formula & case & functional & remark & BE(Mg 2p3/2) relative to E_vac of the surface prior to adsorption (single-line experimental calibration) [eV] \\
\hline
MgO(100) (clean surface) & surface Mg atom (bonded to H and 5 O; level with the adsorbate-free surface's top heavy atom) beside intact adsorbed SiH2(NEt2)2, coverage 0.57 per nm² & PBEsol ΔSCF on r²SCAN+rVV10 geometries & its lab check passed, but had no case like this; its calibration, in a metal, may not carry over & 53.53 \\